Computed values

A (001)-oriented film of TiSi2 (titanium disilicide) (about 7 Å thick, with aluminum in place of the outermost silicon) was studied in PBE+rVV10L, where its workfunction equals 4.52 eV.

Within GGA-PBEsol, a (110)-oriented film of LiAl (lithium aluminide) (about 11 Å thick, with cadmium in place of the outermost lithium) is found to have a workfunction of 3.87 eV.

An ultrathin sheet of NbSe2 (niobium diselenide) (-0.75% in-plane biaxial strain) was studied in r²SCAN, where its workfunction equals 5.60 eV.

Within GGA-PBEsol, ordered ReSi0.5Ge0.5(100) surface [P2_1] (slab thickness = 9.6 Å) is found to have a workfunction of 4.54 eV.

Within GGA-PBE, W3GeSi5(100) surface [Fmm2] (slab thickness = 6.8 Å) is found to have a workfunction of 4.33 eV.

Within GGA-PBE, an ultrathin sheet of Zr2Ti2S5Se3 is found to have a workfunction of 5.53 eV.

FeNiB2(010) surface [Pmc2_1] (slab thickness = 7.8 Å) was studied in GGA-PBEsol (remark: doubtful), where its workfunction equals 5.26 eV.

Within GGA-PBE, L12 Fe3Ni(111) surface (slab thickness = 8.3 Å) is found to have a workfunction of 4.79 eV.

Au9HgSn2(100) surface [C2] (slab thickness = 4.4 Å) was studied in r²SCAN, where its workfunction equals 4.71 eV.

Within r²SCAN, a (10-10)-oriented film of Nb2C (diniobium carbide) (thickness t ≈ 11 Å) is found to have a workfunction of 3.28 eV.

Within GGA-PBEsol, CrPAs(100) surface [C2/m] (slab thickness = 7.3 Å) (remark: doubtful) is found to have a workfunction of 4.67 eV.

CoCu4(100) surface [C2/m] (slab thickness = 3.7 Å) was studied in GGA-PBEsol, where its workfunction equals 4.84 eV.